Computed values

formula	system	functional	Si-Cl distance at the transition state (a bond that the reaction forms) [Å]	O-H distance at the transition state (a bond that the reaction forms) [Å]	scissile Cl–H bond length in the transition structure [angstrom]	scissile Si–O bond length in the transition structure [angstrom]
α-cristobalite SiO2(101) with a surface OCH3 density of 4.9 nm⁻²	etch step (*O)3Si(OCH3) + HCl(g) → (*O)3SiCl + CH3OH(g) (HCl replacing OCH3), 1.63 nm² cell	r2SCAN+rVV10	2.30	0.98	2.36	1.90